* triclinic iron gallium oxide (FeGaO₃) in P1: r2SCAN+U ΔE_hull 15 meV per atom, D_calc 5.51 g cm⁻³ [expt.: FeGaO3 (Pna21): density = 5330 kg/m³]